Within DD-PBE0 on HSE06 geometries, substitutional Ag on the Ge site in rutile GeO2 (charge -1, spin 1, about D2h symmetry, nucleus: Ge with 6 O at 1.84 to 1.92 Å, 3.44 Å from the atom with the most spin, mean of 4 alike) is found to have a germanium-73 quadrupole coupling constant (QCC) of 11.2 MHz and an integrated spin magnetization in the atom's Voronoi volume of 0.001 electrons.